Computed values

Formula, Space group, System, Method, Remark, Result
CoCu3Al4, P4/mmm, "(104) surface, ending in CoCu3Al4 over CoCu3Al4", r²SCAN, -, scalar surface stress ½ Tr f (positive if tensile) 3.6 N/m
zinc-blende SiGe, F-43m, "Sn on Ge's site, an ordered alloy", HSE, Sn_Ge(0) can rearrange into a lower defect; shallow levels aren't counted, only stable charge state 0 e